Calculated properties

η-AuSn4(001) surface (space group Ccce), 9.8 Å film / r²SCAN / surface energy 0.4 J/m2
CsCl-type IrGa(110) surface, 8.7 Å film / LDA (VWN) (remark: doubtful: it includes the strain energy of another functional's geometry) / surface energy 1.7 J/m2
lautite (CuAsS) (space group Pnma), (010) facet, 7.5 Å film / RPBE / surface energy 0.3 J/m2
LaFeGe3(100) surface (space group I4mm), 8.6 Å film / SevenNet-0 (machine-learned potential) / surface energy 0.9 J/m2
SrZn2Sb2(11-20) surface (space group P-3m1), 4.6 Å film / r2SCAN+D4 (remark: doubtful: it includes the strain energy of another functional's geometry) / surface energy 0.5 J/m2
Bi2Sb2Te5Se(010) surface (space group Cm), 8.6 Å film / PBE / surface energy 0.2 J/m2
Pb2SnSeTe2(10-10) surface (space group P-3m1), 15.7 Å film / PBE / surface energy 0.3 J/m2
Ta3Ge2Si4 (space group C222), (001) surface, 6.6 Å film / PBEsol / surface energy 2.6 J/m2
Al2PAs (space group R3m), (11-20) surface, 5.9 Å film / PBE (remark: doubtful: it includes the strain energy of another functional's geometry) / surface energy 0.8 J/m2
BaSnS2(010) surface (space group P21/c), 18.7 Å film / SevenNet-0 (machine-learned potential) / surface energy 0.1 J/m2
hexagonal gadolinium sesquioxide(0001) surface, 17.5 Å film / PBE (remark: doubtful: it includes the strain energy of another functional's geometry) / surface energy 0.6 J/m2
zinc-blende titanium(IV) carbide(110) surface, 8.4 Å film / PBEsol (remark: doubtful: it includes the strain energy of another functional's geometry) / surface energy 2.0 J/m2 [experiment: TiC (Fm-3m): mean surface energy = 1.19 J/m² (polycrystal)]
Ag3Zn(010) surface (space group C2/m), 4.3 Å film / PET-OMat-S (machine-learned potential) / surface energy 0.9 J/m2
YSc4N5(100) surface (space group C2/m), 14.1 Å film / PET-OMAD-S (machine-learned potential) / surface energy 3.0 J/m2
Ni6AuCu2Sn3(10-10) surface (space group P-3m1), 10.9 Å film / PBE (remark: doubtful: it includes the strain energy of another functional's geometry) / surface energy 1.3 J/m2
alpha-PbO2-type titanium(IV) oxide(001) surface, 9.8 Å film / revPBE (remark: doubtful: it includes the strain energy of another functional's geometry) / surface energy 0.7 J/m2 [experiment: TiO2 (rutile, P42/mnm): mean surface energy = 2.2 J/m² (surface enthalpy)]
rock-salt carborundum(001) surface, 16.2 Å film / PW91 (remark: doubtful: it includes the strain energy of another functional's geometry) / surface energy 1.3 J/m2 [experiment: SiC (hexagonal, P63mc): mean surface energy = 3 J/m²]
B1 indium mononitride(110) surface, 6.6 Å film / PBEsol / surface energy 1.6 J/m2
HfN (space group P63/mmc), (10-10) surface, 13.6 Å film / PET-OMAD-S (machine-learned potential) / surface energy 2.0 J/m2
MoTi (space group Pm-3m), (110) surface, 4.4 Å film / EAM (force field) / surface energy 1.6 J/m2
WC-type niobium(III) nitride(11-20) surface, 4.4 Å film / PBEsol / surface energy 3.2 J/m2
rock-salt lead monotelluride(001) surface, 16.4 Å film / PET-OMat-S (machine-learned potential) / surface energy 0.1 J/m2
Al3BiAsSb(11-20) surface (space group P3m1), 8.6 Å film / LDA (remark: doubtful: it includes the strain energy of another functional's geometry) / surface energy 0.6 J/m2
Ge2SiC(11-20) surface (space group P3m1), 7.0 Å film / PBEsol / surface energy 0.5 J/m2